Task: estimate the PBEsol + spin-orbit coupling + Landauer transport result for N at the coherent twin boundary of a Σ3 (111)[1-10] symmetric tilt bicrystal of fcc Ir (interstitial, 3.12 solute atoms per nm²) (remark: the same calculation in r2SCAN missed its lab check on pure metals' clean boundaries; may not be converged).
Answer: added area-specific resistance vs. the undoped boundary 0.21 fΩ m², areal resistance 0.347 fΩ m², average electron reflection coefficient 38.6 % and Landauer conductance per unit area 1.113 ×10¹⁵ S/m²

Q: What does PBEsol + Landauer transport give for C at the Σ3(110) twist GB in bcc W (interstitial, 1.17 solute atoms per nm²) (remark: the same calculation in r2SCAN missed its lab check on pure metals' clean boundaries; the functionals differ widely on the added resistance; may not be converged)?
A: The added area-specific resistance vs. the undoped boundary is -0.080 fΩ m², the areal resistance is 1.27 fΩ m², the average electron reflection coefficient is 52.9 % and the Landauer conductance per unit area is 0.4170 ×10¹⁵ S/m².

Q: What does PBEsol + Landauer transport give for Mn at the Σ7 (0001) twist grain boundary in hcp Ru (substituting for Ru, 2.26 solute atoms per nm²) (remark: the same calculation in r2SCAN missed its lab check on pure metals' clean boundaries; the functionals differ widely on the added resistance; what a magnetic solute adds depends strongly on the functional; may not be converged)?
A: The added area-specific resistance vs. the undoped boundary is 0.058 fΩ m², the areal resistance is 0.683 fΩ m², the average electron reflection coefficient is 53.4 % and the Landauer conductance per unit area is 0.7816 ×10¹⁵ S/m².